First-principles data

rocksalt indium monoarsenide (No. 225), silicon incorporated on the indium sublattice, 6.25% Si by PBEsol (remark: doubtful: the k-mesh, or the interpolation on it, may be too coarse) => electronic density of states near the Fermi level (within about 0.4 eV) 0.510 states/eV per atom
Pd2Si (P31m), Pt substituting for Pd (4-fold site), 1 in 18 by MS0 => electronic density of states near the Fermi level (within about 0.4 eV) 0.212 states/eV per atom
Ti3PtO (No. 140), zirconium incorporated on the titanium sublattice (15-fold site), 4.17% Zr by HSE06 => electronic density of states near the Fermi level (within about 0.4 eV) 0.614 states/eV per atom
LaPtGe3 (No. 10), aluminum incorporated on the germanium sublattice (site 2 of 3), 16.7% Al by WC => electronic density of states near the Fermi level (within about 0.4 eV) 0.412 states/eV per atom